Computed values

* interstitial Si inside the layer of free-standing monolayer WSi2N4: r²SCAN+rVV10 (remark: the same atoms are lower as another defect; such values missed their lab check) transition level above valence band (+1/0) 0.42 eV, transition level below conduction band (+1/0) 1.82 eV, transition level relative to the vacuum level (+1/0) -4.80 eV, transition level above valence band (0/-1) 2.17 eV, transition level below conduction band (0/-1) 0.08 eV, transition level relative to the vacuum level (0/-1) -3.05 eV
* AlSb in F-43m, vanadium (V, which isn't a vacancy) on Al's site: hybrid DFT (HSE06) (remark: spin-orbit coupling matters here, and is left out; less sure for a partly filled d or f shell; this method missed its lab check) transition level above valence band (0/-1) 0.95 eV, transition level below conduction band (0/-1) 0.80 eV
* zinc-blende gallium(III) arsenide, As_i center, N↑ − N↓ equivalent to 0 μB at q = +1 and 1 μB at q = 0, higher-lying local minimum at q = 0: DFT (r2SCAN) (remark: this method missed its lab check) transition level above valence band (+1/0) 0.80 eV, transition level below conduction band (+1/0) 0.16 eV
* tetragonal barium titanium oxide, Cu_Ti center: r²SCAN with HSE06 band edges (remark: the perfect host is probably unstable at 0 K; less sure for a partly filled d or f shell; the host's gap is unsure; this method missed its lab check) transition level above valence band (-1/-2) 1.07 eV
* sellaite (magnesium difluoride), Bi_Mg center: hybrid DFT (HSE06) (remark: spin-orbit coupling matters here, and is left out; a charge may not be stable; the carriers may be the host's own; the host's gap may be too narrow) transition level above valence band (+3/+2) 0.06 eV, transition level below conduction band (+3/+2) 9.41 eV
* orthorhombic antimony(III) selenide in Pnma, Pt_i center: hybrid DFT (HSE06) (remark: a lower state may be missing; spin-orbit coupling matters here, and is left out; less sure for a partly filled d or f shell; this method missed its lab check) transition level above valence band (+4/0) 0.57 eV, transition level below conduction band (+4/0) 0.88 eV, transition level above valence band (0/-2) 1.02 eV, transition level below conduction band (0/-2) 0.42 eV
* zinc-blende boron monophosphide, Mn_i center: r²SCAN with HSE06 band edges (remark: a lower state may be missing; less sure for a partly filled d or f shell) transition level above valence band (+1/0) 0.84 eV, transition level below conduction band (+1/0) 1.12 eV, transition level above valence band (0/-1) 1.50 eV, transition level below conduction band (0/-1) 0.46 eV
* 4H-carborundum, nearest-neighbor Si_C–H_i pair, quasi-cubic (k) C site, total magnetic moment 0 μB for q = +1 and 1 μB for q = 0, metastable configuration for q = 0: DD-r²SCAN (remark: one charge is never the lowest (negative U)) transition level above valence band (+1/0) 2.35 eV, transition level below conduction band (+1/0) 1.16 eV